- Co1 K1 Na1 O3 in P21: hybrid DFT (HSE06) magnetic moment per atom 0.00 μB/atom
- S1 Se1 Zr1 in Pnma: r2SCAN+D3 volume 24.8 Å³/atom
- B6P in R-3m: diffusion Monte Carlo on cohesion (with LDA's fixed nodes) atomisation energy per atom calculated with diffusion QMC 5.99 eV/atom
- Li2VO3 in R-3c: DFT (r2SCAN) D_calc 3.90 g/cm^3, atomisation energy per atom 5.13 eV/atom, N(EF) 0.202 per eV per atom
- Ca2 Mn3 Nb2 O12 in R3: DFT (r2SCAN) (remark: the magnetic order is undecided) max. atomic moment 4.04 Bohr magnetons, saturation magnetic polarisation Js 0.05 T, energy of the lowest non-ferromagnetic order relative to the ferromagnetic state -29 meV per magnetic atom
- Cs1 H2 K1 in P63/mmc, start: HSE06: GW (G₀W₀@HSE06) calculated E_gap 5.29 eV
- Al3 Pt1 in Pnma: the RPA on formation and cohesion (on PBEsol's orbitals) RPA-calculated E_form -0.69 eV/atom
- ZrNiP2 in P4/nmm: DFT (r2SCAN) magnetic moment per atom 0.00 μB/atom
- K2MgF4 in I4/mmm: r2SCAN0 formation energy -3.46 eV/atom
- KTaMoO6 in Ima2, no spin: DFT (r2SCAN) D_calc 4.73 g/cm^3, atomisation energy per atom 6.07 eV/atom
- Al1 Cd1 Lu1 in P63mc: DFT (r2SCAN) volume 21.7 Å³/atom
- Eu3BrCl5 in P3m1: DFT (r2SCAN) volume 28.8 Å³/atom
- Cs2 F5 Hg1 Rb1 in P4mm: DFT (r2SCAN) magnetic moment per atom 0.00 μB/atom
- SrIn2P2 in R-3m: hybrid DFT (HSE06) calculated Eg^dir 0.85 eV
- Br4 Cd1 Eu1 in P2/m: r2SCAN+U, with Eu²⁺ and U = 5 eV r2SCAN+U energy of the lowest unoccupied 4f state 11.5 eV, r2SCAN+U energy of the highest occupied 4f state 1.2 eV
- Al1 O6 Ru1 Sr2 in Fm-3m: r2SCAN+rVV10 formation energy -2.69 eV/atom
- pyroxene SrMnGe2O6, double counting: following, kelvin: 600: PBEsol+DMFT at 600 K proportion of states on the magnetic ions at the poorer edge of the DMFT band gap, defined as 0 if the gap is absent or set by a broad band 0.0 %, DMFT average long-lived local moment per Mn atom 4.8 Bohr magnetons
- Pt1 Si1 V6 in Pm-3: DFT (r2SCAN) magnetic moment per atom 0.00 μB/atom
- Ba2 O1 Te2 in Immm: DFT (PBE) D_calc 5.38 g/cm^3, energy above the convex hull of competing phases 305 meV per atom, atomisation energy per atom 3.89 eV/atom, N(EF) 0.49 per eV per atom
- In3 Mg1 in Pm-3m: DFT (PBE) K0 38 GPa
- hexagonal BaZrSe3 in P63/mmc: DFT (r2SCAN) volume 29.0 Å³/atom
- Ba2 Nb3 O10 Rb1 in Cm: hybrid DFT (HSE06) calculated E_gap 3.18 eV
- EuSe2 in I4/mcm: r2SCAN+rVV10 D_calc 6.72 g/cm^3, atomisation energy per atom 4.19 eV/atom, N(EF) 0.16 per eV per atom
- B1 Ge3 V2 Zr3 in P63/mcm: DFT (r2SCAN) formation energy -0.78 eV/atom